{"compound": "In-Ga-O in the amorphous phase (In:Ga at. ratio 1:2)", "system": "Ga atom (neighbours O at 1.87, 1.90, 1.93, 2.01 and 2.01 Å; nearest metal Ga at 2.80 Å; 2.31 Å from the defect) at interstitial H (charge +1; as a hydroxyl; nearest metals Ga at 2.3 Å, In at 2.7 Å, Ga at 3.1 Å, In at 3.3 Å and Ga at 3.3 Å)", "method": "HSE06 ΔSCF on r²SCAN geometries", "remark": "not checked against measurements; a learned potential made the glass; without the cell's charged background, about 0.2 eV higher per unit of positive charge", "ΔBE(Ga 2p) relative to the Ga mean in the defect-free film [eV]": 0.23}